Calculated properties

According to PET-MAD-S 1.6+D3(BJ) (machine-learned potential), layered lithium cobaltate in R-3m (uniaxial strain ε = +1.2% along [1-100]) has an energy relative to the unstrained structure of 1.091 meV/atom and a uniaxial stress σ (positive in tension) of 3.765 GPa.